Simulation summary

* CHOH* on Ru(10-15) bearing 1.2 pre-adsorbed 1,3-cyclohexadiene (chd) molecules per nm², 1.69 nm² cell, chd: 1,3-cyclohexadiene: optB88-vdW//rev-vdW-DF2 (remark: the same calculation in rev-vdW-DF2 missed its lab check on clean surfaces; the clean surface's cell may differ in width) change in adsorption energy relative to the clean surface (positive = weaker binding) -0.06 eV